{"formula": "V_As near the Al2O3/As-terminated GaAs(001) interface", "case": "6.5 Å into the GaAs from interface 1, the upper As-terminated (001) face of GaAs against Al2O3, at a site bonded to 4 Ga", "xc": "HISS", "remark": "one site in one model; a metastable level in HSE06; not converged with the cell's size; the same calculation in HSE06 missed its lab check", "(0/-1) charge transition level above the VBM of GaAs [eV]": 0.93}